Computed values

1. Pd2Yb (space group Fd-3m): SevenNet-l3i5 (machine-learned potential) bulk modulus 108 GPa
2. ZnPb3STe3(1 1 0) surface (space group Amm2), 10.3 Å film: DFT-PBEsol electron affinity 3.75 eV
3. PtCaSr (space group F-43m), neutral V_Pt, 48-atom cell, from the pure elements: DFT (LDA) (remark: doubtful: it includes the strain energy of another functional's geometry) defect formation energy 1.90 eV
4. GaCo2Ge (space group Fm-3m): DFT-PBEsol volume 11.7 Å³/atom
5. SnCo2Zr2, (100)-cut slab, about 11 Å thick (on the ordered crystal's own axes): DFT-HSE06 calculated band gap 0.00 eV
6. MoPt2Ge3 (space group Pmc21): HSE12 density of states within about 0.4 eV of the Fermi level 0.162 states/eV per atom
7. VMoSe2Te2 (space group P3m1), Sb_Mo, 1 in 4: rVV10 substitution energy 3.33 eV
8. PtIrSr6 (space group P-31c), neutral Pt_Ir, 32-atom cell: DFT (LDA) density of states within about 0.4 eV of the Fermi level 0.538 states/eV per atom
9. GaTlSe2(1 0 0) surface (space group I4/mcm), 8.0 Å film: DFT (LDA) (remark: doubtful: it includes the strain energy of another functional's geometry) surface energy 0.26 J/m2
10. PdCa4O6 (space group R-3c), N_O, 1 in 24: DFT-HSE06 lattice constant a 9.277 Å, lattice constant c 11.21 Å, mean distance from the doped site to its nearest neighbour 1.963 Å, change in volume per atom 0.399 %
11. Zn4S3Te (space group Cm): N12 median energy of the optical transitions 5.766 eV
12. Nb6Ti2Zr(0 1 0) surface (space group C2/m), 9.2 Å film: HSE12s density of states within about 0.2 eV of the Fermi level 1.129 states/eV per atom
13. FeVTa2 (space group P4/mmm), Co_Fe, 1 in 8: r2SCAN+rVV10 (remark: doubtful) density of states within about 0.4 eV of the Fermi level 0.756 states/eV per atom, spin polarisation near the Fermi level -17.41 %, net spin moment of the cell 0.286 μB, largest spin moment on one atom 1.395 μB
14. Mo2W3Ta2 (space group C2/m), Ti_Ta, 1 in 8: DFT-HSE06 density of states within about 0.4 eV of the Fermi level 0.479 states/eV per atom
15. rhombohedral Bi2Te3 (space group R-3m), sheet, 3 layers: r2SCAN+D3(BJ) ionization energy 5.20 eV; vs experimental value: Bi2Te3 (R-3m): ionisation energy = 5.3 eV (photoemission threshold)
16. MoRuGe, (11-20) film, about 8 Å thick (on the ordered crystal's own axes): DFT-PBEsol density of states within about 0.2 eV of the Fermi level 0.893 states/eV per atom
17. monoclinic NbAlO4(0 0 1) surface, 12.3 Å film: HSE06@PBE calculated band gap 5.32 eV
18. Al6CuPt (space group Pmmm), Cd_Al (site 1 of 3), 1 in 24: DFT-HSE06 (remark: doubtful) substitution energy 0.76 eV
19. CaO (space group P63/mmc), (10-10) surface, 10.3 Å film: HISS calculated smallest direct gap 4.360 eV; vs experimental value: bulk CaO (phase not stated): smallest direct gap = 6.88 eV (2 K, at X)
20. MoCu2Cl6 (space group R-3): r2SCAN+D3(BJ) volume 21.4 Å³/atom
21. Ni2GeO4 (space group Fd-3m): DD-RSH-CAM calculated widest gap near the Fermi level 4.588 eV, calculated gap between filled and empty levels 4.588 eV, largest spin moment on one atom 1.836 μB; vs experimental value: ordered moment = 2.2 μB (cubic, for Ni, 4.2 K)
22. As2O3, Ge_As (site 2 of 2) in a sheet, 1 in 8: WC electron affinity 4.61 eV
23. Ni5Pd2Fe (space group Pbam), neutral Fe_Ni (site 3 of 3), 32-atom cell: DFT-r2SCAN density of states within about 0.4 eV of the Fermi level 0.858 states/eV per atom, spin polarisation near the Fermi level -68.07 %, net spin moment of the cell 33.42 μB, largest spin moment on one atom 3.311 μB
24. AlGa2InP4 (space group P1): DFT-HSE06 calculated widest gap near the Fermi level 1.205 eV, calculated gap between filled and empty levels 1.205 eV